Within r2SCAN+rVV10, the reaction O-SiMe2Cl* + NH3 → O-SiMe2(NH2)* + HCl (co-reactant's ligand exchange; following O-H* + SiMe2Cl2 → O-SiMe2Cl* + HCl; the grafted Si is bonded to one O of the surface) on α-cristobalite SiO2(101) with a single-silanol surface concentration of 4.9 × 10¹⁴ cm⁻² (simulation cell of area 1.63 nm²) is found to have a change in outward dipole moment per cell from the pre-reaction to the post-reaction surface (any gaseous product removed) of 0.11 e Å.

Within r2SCAN+rVV10, the etch step (*C)2(*CH)CH + HF(g) → (*C)2CHF + *CH2 (HF breaking the C-C dimer bond) on C(100)-(2×1) diamond surface bearing two H per surface dimer, one on each atom (in-plane cell area of 1.01 nm²) is found to have a change in the slab's outward dipole per simulation cell on going from the unreacted surface to the saddle point of -0.84 e Å and a change in outward dipole moment per cell from the initial surface to the adsorbed products of -0.16 e Å.

Within r2SCAN+rVV10, the reaction O-H* + AlCl3 → O-AlCl2* + HCl (first ligand exchange) on monoclinic HfO2(-111) bearing 2.3 terminal OH, 2.3 bridging OH and 2.3 H2O per nm² (hydroxylated) (simulation cell of area 1.31 nm²) (remark: other bonds change too) is found to have a μ_z(TS) − μ_z(initial surface) per cell with z pointing out of the surface of -0.74 e Å, a highest occupied level of the slab relative to the vacuum level after the reaction and removal of any gaseous product of -7.15 eV, a slab ε_LUMO referenced to the vacuum level (after the step, any evolved gas removed) of -2.39 eV and a change in outward dipole moment per cell from the pre-reaction to the post-reaction surface (any gaseous product removed) of -0.47 e Å.

Within r2SCAN+rVV10, the etch step (*Ge)2(*GeH)Ge• + HCl(g) → (*Ge)2(*GeH)GeCl + H(g) (the dangling bond taking Cl from HCl) on H-Ge(100) surface (2×1, 1 H on each dimer atom) (in-plane cell area of 1.28 nm²) is found to have a change in the slab's outward dipole per simulation cell on going from the unreacted surface to the saddle point of -0.24 e Å, a transition-state Hirshfeld charge of the reacting germanium atom of 0.09 e, a transition-state Hirshfeld charge of the reacting chlorine atom of -0.14 e, a transition-state Hirshfeld charge of the reacting hydrogen atom of -0.02 e and a change in outward dipole moment per cell after the reaction step and removal of any gaseous product, relative to the surface before the step of -0.20 e Å.

Within r2SCAN+rVV10, the etch step (*N)SiF3 + H(g) → *N• + SiHF3(g) (H• breaking the last Si-N back bond, from the Si side; once the site has reacted with 2 HF) on β-Si3N4(0001) with 6.0 F and 6.0 NH per nm² (1.50 nm² cell) is found to have a change in the slab's outward dipole per simulation cell on going from the unreacted surface to the saddle point of -0.39 e Å and a change in outward dipole moment per cell after the reaction step and removal of any gaseous product, relative to the surface before the step of 0.16 e Å.

Within r2SCAN+rVV10, the reaction CH3* → CH2* + H* (decomposition of an adsorbed fragment; the group's H moves to a surface P atom that is three or more bonds from its site, and its C atom bonds to a surface Ga atom that is two bonds from its site) at two bonded surface atoms (Ga-CH3 and P-H) on otherwise bare GaP(110) surface (simulation cell of area 1.25 nm²) is found to have a μ_z(TS) − μ_z(initial surface) per cell with z pointing out of the surface of 0.01 e Å and a change in the cell's outward dipole with the products adsorbed, from the surface before the step of 0.08 e Å.

Within r2SCAN+rVV10, the etch step *InF4 + *O + HF(g) + H2O(g) → *InF4-F + *O-H + H2O(g) (HF splitting its H-F bond over InF4 and O, with H2O as the proton's relay) on fluorinated bixbyite In2O3(111), with 10.1 F per nm² (1.78 nm² cell) (remark: other bonds change too; the surface has many forms, and lower ones may exist) is found to have a change in the slab's outward dipole per simulation cell on going from the unreacted surface to the saddle point of -0.13 e Å.

Within r2SCAN+rVV10, the etch step (*Si)(*SiH)2Si(OH) + H2O(g) + NH3(g) → (*SiH)2Si(OH)2 + *SiH + NH3(g) (H2O breaking the Si-Si back bond, with NH3 as the proton's relay) on Si(110), with one H on each top Si atom (1.25 nm² cell) (remark: the saddle covers only a later part of the step) is found to have a change in the slab's outward dipole per simulation cell on going from the unreacted surface to the saddle point of 0.37 e Å, a transition-state Hirshfeld charge of the reacting oxygen atom of -0.30 e and a transition-state Hirshfeld charge of the reacting nitrogen atom of -0.14 e.

The reaction In(CH3)3(g) → In(CH3)2* + CH3* (dissociative adsorption; In(CH3)2 goes to the P atom and CH3 to the In atom) at two top atoms that face each other across a trough (bare In and bare P) on clean InP(110) (1.47 nm² cell) was studied in r2SCAN+rVV10 (remark: the saddle covers only a later part of the step; the saddle may be that of another motion), where its μ_z(TS) − μ_z(initial surface) per cell with z pointing out of the surface equals 0.40 e Å.

Within r2SCAN+rVV10, the reaction CH2* → CH* + H* (decomposition of an adsorbed fragment; the group's H moves to a surface Ge atom that is three or more bonds from its site) bridging neighbouring atoms of two dimers in one row (Ge and Ge) on otherwise adsorbate-free Si(001)(2×1) whose topmost atomic layer is Ge (simulation cell of area 2.36 nm²) (remark: a state with two lone dangling bonds may have a lower, spin-polarized form; the surface rearranged as it relaxed) is found to have a change in the cell's outward dipole with the products adsorbed, from the surface before the step of -0.01 e Å.

The etch step *Ga + *NH2 + HI(g) → *Ga-I + NH3(g) (HI turning NH2 into NH3) on GaN(10-10), with one NH2 on each top Ga and one H on each top N (0.99 nm² cell) was studied in r2SCAN+rVV10, where its change in outward dipole moment per cell after the reaction step and removal of any gaseous product, relative to the surface before the step equals -0.24 e Å.

Within r2SCAN+rVV10, the etch step (*C)3Si• + IF5(g) → (*C)3SiF + IF4(g) (the dangling bond taking F from IF5) on 4H-SiC(0001), with one H on each top Si atom (0.98 nm² cell) (remark: on the hexagonally stacked one of this polytype's two terraces) is found to have a change in outward dipole moment per cell after the reaction step and removal of any gaseous product, relative to the surface before the step of -0.10 e Å.

Within r2SCAN+rVV10, the etch step *GaCl + HCl(g) → *GaCl-Cl + H (on 1 As), where Cl is shared with Ga (HCl splitting its H-Cl bond; once the site has reacted with 1 HCl) on bare GaAs(110) (1.35 nm² cell) is found to have a change in outward dipole moment per cell from the initial surface to the adsorbed products of -0.03 e Å.

The etch step Br2(g) → Br (on 1 O) + Br (on 1 Sn) (Br2 breaking its Br-Br bond) on bare rutile SnO2(110) (1.29 nm² cell) was studied in r2SCAN+rVV10 (remark: may be too low, as electrons may enter the slab's coarsely sampled conduction band; sensitive to the slab's thickness), where its change in the slab's outward dipole per simulation cell on going from the unreacted surface to the saddle point equals 0.06 e Å.

Within r2SCAN+rVV10, the reaction O-AlMe(OiPr)* + H2O → O-Al(OH)(OiPr)* + CH4 (co-reactant's ligand exchange; following O-H* + AlMe2(OiPr) → O-AlMe(OiPr)* + CH4; the grafted Al is bonded to two O and one OH of the surface) on hydroxylated monoclinic ZrO2(001), with 7.5 bridging OH per nm² (1.07 nm² cell) is found to have a change in outward dipole moment per cell from the pre-reaction to the post-reaction surface (any gaseous product removed) of 0.33 e Å.

Within r2SCAN+rVV10, the reaction SiH3(NiPr2) → SiH3* + NiPr2* (dissociative adsorption) on adsorbate-free anatase TiO2(101) (simulation cell of area 1.16 nm²) is found to have a change in the cell's outward dipole with the products adsorbed, from the surface before the step of 0.50 e Å.

The etch step CHF3(g) → CHF2 (on 1 La and 1 O) + F (on 3 La), with the surface's La-O formed (CHF3 breaking its C-F bond) on bare hex-La2O3(0001) (in-plane cell area of 1.20 nm²) was studied in r2SCAN+rVV10, where its change in outward dipole moment per cell from the initial surface to the adsorbed products equals -0.17 e Å.

Within r2SCAN+rVV10, the reaction O-Si(SiCl3)Cl2* + H2O → O-Si(SiCl3)Cl(OH)* + HCl (co-reactant's ligand exchange; following O-H* + Si2Cl6 → O-Si(SiCl3)Cl2* + HCl; the grafted Si is bonded to one O and two OH of the surface; SiCl3 = trichlorosilyl) on hydroxylated α-Al2O3(0001) with 15.3 bridging OH per nm² (simulation cell of area 1.37 nm²) is found to have a change in outward dipole moment per cell from the pre-reaction to the post-reaction surface (any gaseous product removed) of 0.28 e Å.